bond breaking in a free PdH molecule to give neutral Pd and H atoms by PBE0-D3(BJ)//ωB97X-D3(BJ) (remark: not checked against measurements) -> bond dissociation energy D_0 2.30 eV